formula & space group & system & functional & remark & DOS within ~0.4 eV of E$_{F}$ [states/eV per atom] \\
\hline
1T'-TaTe$_{2}$ & C2/m, No. 12 & substitutional iodine impurity at the tellurium site (site 2 of 3), 1-in-18 replacement & HSE06+D3(BJ) & doubtful: the cells may differ in a second way, such as a distortion that only some of them made, so their differences needn't come from the stated change & 0.253 \\
diamond cubic Sn & - & - & r²SCAN & - & 0.050 \\